Simulation summary

Within WC, Co₂Pt (space group Cmcm) (↑↓↑↓ spin order) is found to have a net moment of 0.0 μB/atom. Within GGA-PBEsol, Mn₃AuN (space group P4̄m2) (biaxially strained by +1.5% in the (110) plane) is found to have a net moment of 0.0 μB/atom. CoAu6In2 (space group C2/m) was studied in GGA-PBEsol, where its net moment equals 0.2 μB/atom. Within GGA-PBEsol, ReAu₃Cu (space group C2/c) (biaxially strained by -3% in the (100) plane) (remark: doubtful: the cells may differ in a second way, such as a distortion that only some of them made, so their differences needn't come from the stated change) is found to have a net moment of 0.2 μB/atom. ZnMn₂TiO₆ (space group R3) was studied in rMS-RPBEl, where its net moment equals 0.2 μB/atom. Within r2SCAN+rVV10, VMo₂O₈ (space group P3̄m1) is found to have a net moment of 0.1 μB/atom. Within HSE06+D3(BJ), W₂VSe₄Te₂ (space group P3m1) (biaxially strained by -1% in the (0001) plane) is found to have a net moment of 0.1 μB/atom. Hf2TiO5 (space group Cmc21) (at 2 GPa) was studied in r2SCAN+D3(BJ), where its net moment equals 0.2 μB/atom. Fe₆Pt₅Ni (space group Immm) (+2% (100) biaxial strain, out-of-plane dimension fixed) was studied in r²SCAN, where its net moment equals 1.8 μB/atom. Within GGA-PBEsol, Ti₂NbSn (space group P4₂/mmc) is found to have a net moment of 0.1 μB/atom. Within HSE, CaCoS2O8 (space group C2/m) is found to have a net moment of 0.2 μB/atom. La3Ni2O7 (space group I4/mmm) was studied in GGA-PBEsol, where its net moment equals 0.1 μB/atom. Sr₂CoBiO₆ (space group I4/m) was studied in BLYP, where its net moment equals 0.1 μB/atom. L10 NiFe (space group P4/mmm) (+1.12% shear strain between [001] and [100]) was studied in PBEsol+SOC, where its net moment equals 1.6 μB/atom. Experiment gives unstrained Fe0.5Ni0.5 (alloy, Fm-3m) a saturation moment per atom of 1.56 μB (single crystal, 300 K, disordered, volume magnetization). Sb₂RuFeO₆ (space group Cm) (-1.5% axial strain in the [100] direction) was studied in GGA-PBEsol, where its net moment equals 0.5 μB/atom. Fe₂Ga₂Te₅ (space group P3̄m1) was studied in PBEsol+SOC (remark: not the ground state), where its net moment equals 0.7 μB/atom. Within r²SCAN, WTi₂S₆ (space group P3̄1m) is found to have a net moment of 0.2 μB/atom. Na3K3Zn2NiO6 (space group P31m) was studied in HSE, where its net moment equals 0.2 μB/atom. Within HSE, Gd4SnPTe2 (space group Imma) (C2/m order with 62% unlike pairs) is found to have a net moment of 3.5 μB/atom. LiFeSn₂O₆ (space group R3) (magnetic ordering: UUD) was studied in DSH, where its net moment equals 0.2 μB/atom. Within B3PW91, SrMnSb₂ (space group P4/nmm) is found to have a net moment of 0.0 μB/atom. Within r²SCAN, YCo2As2 (space group I4/mmm) is found to have a net moment of 0.3 μB/atom. Within HSE, ZnFeCr₃AlSe₈ (space group R3m) (remark: not the ground state) is found to have a net moment of 0.9 μB/atom. Within r²SCAN, CrPt₅ (space group Pm) is found to have a net moment of 0.0 μB/atom.